Within PBEsol+U, the (100) surface of PuOBr (P4/nmm) (8.1 Å film) is found to have a largest local magnetic moment (spin contribution) of 4.295 μ_B.
Within DFT (r2SCAN), Mg replacing Na (6-fold site) in LaNa$_{5}$O$_{16}$W$_{4}$ (I4$_{1}$/a) (1 in 10) (remark: doubtful: two programs disagree under PBEsol) is found to have a largest local magnetic moment (spin contribution) of 0.362 μ_B.
Br$_{6}$Mn$_{2}$Pb (C2/m) was studied in r²SCAN+D3(BJ), where its largest local magnetic moment (spin contribution) equals 4.614 μ_B.
Within hybrid DFT (HSE06), the (110) surface of Fr3FeF6 (Fm-3m) (10.1 Å film) is found to have a largest local magnetic moment (spin contribution) of 4.270 μ_B.